First-principles data

Q: What does harmonic transition-state theory on rev-vdW-DF2 give for the reaction Rh(acac)(CO)2* + H* → Rh(CO)2* + Hacac* on Rh(111) precovered with 5.1 H per nm² (1.57 nm² cell, Hacac: acetylacetone (enol), acac: acetylacetonate) (remark: this method missed its lab check on clean surfaces' barriers; the barrier may be too low, as DFT didn't follow the whole path; DFT didn't follow the whole path; may be too fast, as any rise to the separated fragments isn't counted)?
A: The log10 of the forward rate constant in site⁻¹ s⁻¹ at 200 °C and unit coverages is -1.9, the log10 of the forward rate constant in site⁻¹ s⁻¹ at 300 °C and unit coverages is 0.7 and the log10 of the forward rate constant in site⁻¹ s⁻¹ at 400 °C and unit coverages is 2.6.

Task: estimate the harmonic transition-state theory on r2SCAN+rVV10//rev-vdW-DF2 result for the N-transfer step from adsorbed CH3C(CH2)(CH3)N to the Mo(110) surface, CH3C(CH2)(CH3)N* → CH3C(CH2)CH3* + N* (remark: the same calculation in rev-vdW-DF2 missed its lab check on barriers).
Answer: lg(k_fwd/s⁻¹) at 200 °C 6.7, lg(k_fwd/s⁻¹) at 300 °C 7.9, lg(k_fwd/s⁻¹) at 400 °C 8.7 and log10 of the reverse rate constant in s⁻¹ at 300 °C, per site at unit coverages 2.8